PET-OMat-S+D3(BJ) (machine-learned potential) gives ordered GaTe₀.₇₅Se₀.₂₅ in P3m1, #156 (external pressure of 3 GPa) a min. optical phonon freq. at Γ (imag. as negative) of 28.17 1/cm.